Calculated properties

Q: What does OFR2 give for Mg1 N1 O1 Y1 [#29] (remark: doubtful)?
A: The hole conductivity effective mass (directional harmonic mean) is 0.439 m0.

Q: What does GAM give for C6H6INO [#4] (pressure: 1 GPa)?
A: The hole conductivity effective mass (directional harmonic mean) is 1.538 m0.

Q: What does rVV10 give for C9H5N [#2] (pressure: 2 GPa)?
A: The hole conductivity effective mass (directional harmonic mean) is 2.391 m0.

Q: What does LDA give for B3 BeSe (-1% (111) biaxial strain)?
A: The hole conductivity effective mass (directional harmonic mean) is 0.345 m0.

Q: What does LDA give for C11H15CuCl2N2O2 [#1] (pressure: 1 GPa)?
A: The hole conductivity effective mass (directional harmonic mean) is 3.291 m0.

Q: What does r2SCAN give for KSeO2F [P21/m]?
A: The hole conductivity effective mass (directional harmonic mean) is 3.001 m0.

Q: What does r2SCAN+rVV10 give for Bi1 Nb1 O6 Sn2 [#146] (+1.5% [11-20] uniaxial strain)?
A: The hole conductivity effective mass (directional harmonic mean) is 0.606 m0, the energy relative to the unstrained structure is 1.346 meV atom⁻¹ and the applied uniaxial stress (σ > 0 for tension) is 1.708 GPa.

Q: What does HSE06+D3(BJ) give for C2 F2 O4 Xe1 [#12] (-3% (100) biaxial strain) (remark: doubtful)?
A: The hole conductivity effective mass (directional harmonic mean) is 5.313 m0.

Task: estimate the r2SCAN result for Ca2 Cu1 Li1 O4 [#123].
Answer: hole conductivity effective mass (directional harmonic mean) 0.937 m0

Q: What does LDA give for Al3 As7 Ga4 [#1]?
A: The hole conductivity effective mass (directional harmonic mean) is 0.149 m0 and the energy per atom referenced to the C2-ordered phase with 62% unlike pairs is -0.247 meV atom⁻¹.

Q: What does r2SCAN give for Cd1 Pb4 Se5 [#139] (+1% (110) biaxial strain)?
A: The hole conductivity effective mass (directional harmonic mean) is 0.239 m0, the energy relative to the unstrained structure is 2.090 meV atom⁻¹ and the mean biaxial stress (tension positive) is 1.131 GPa.

Q: What does LDA give for Ag1 Ga1 S2 [#156] (-1.5% [11-20] uniaxial strain) (remark: doubtful)?
A: The hole conductivity effective mass (directional harmonic mean) is 0.511 m0.

Task: estimate the PBEsol result for Ac2 Bi1 K2 Li4 Sb3 [#8].
Answer: hole conductivity effective mass (directional harmonic mean) 0.249 m0

Q: What does r2SCAN+D3(BJ) give for C24H16S2 [#14] (pressure: 2 GPa)?
A: The hole conductivity effective mass (directional harmonic mean) is 2.216 m0.

Q: What does LDA give for Bi1 O4 Sb1 [#141] (constrained to the BiVO4 lattice)?
A: The hole conductivity effective mass (directional harmonic mean) is 0.661 m0.

Task: estimate the r2SCAN result for Zn2TaN3 [C2/m].
Answer: hole conductivity effective mass (directional harmonic mean) 0.533 m0

Q: What does r2SCAN give for BeAs2 [C2/c] (at 4 GPa)?
A: The hole conductivity effective mass (directional harmonic mean) is 0.193 m0.

Q: What does r2SCAN+SOC give for Fe2 Ge1 Hf1 [#225]?
A: The hole conductivity effective mass (directional harmonic mean) is 0.294 m0.

Task: estimate the HSE12s result for C9H6FNO3S [#2] (remark: doubtful).
Answer: hole conductivity effective mass (directional harmonic mean) 3.591 m0

Task: estimate the r2SCAN result for Ba1 H1 Mg1 P1 [#129].
Answer: hole conductivity effective mass (directional harmonic mean) 0.841 m0, Hill-averaged shear modulus GH 29.05 GPa, Hill Young's modulus EH 71.00 GPa, elastic constant C11 102.6 GPa and elastic constant C12 12.23 GPa

Q: What does r2SCAN give for Ba2SrTi3O9 [Cm] (+4.5% shear strain between [001] and [100]) (remark: doubtful)?
A: The hole conductivity effective mass (directional harmonic mean) is 1.362 m0.

Task: estimate the PBEsol result for SnGe2SiO8 [Cmmm] (+1.6% uniaxial strain along [010]).
Answer: hole conductivity effective mass (directional harmonic mean) 1.421 m0, energy relative to the unstrained structure 2.868 meV atom⁻¹ and applied uniaxial stress (σ > 0 for tension) 6.277 GPa

Q: What does PBEsol give for ordered Si2.5Ge0.5N4 [#9] (remark: doubtful)?
A: The hole conductivity effective mass (directional harmonic mean) is 1.368 m0.

Q: What does HLE16 give for SnGeSSe [Pm] (+0.75% shear strain between [100] and [001])?
A: The hole conductivity effective mass (directional harmonic mean) is 0.842 m0.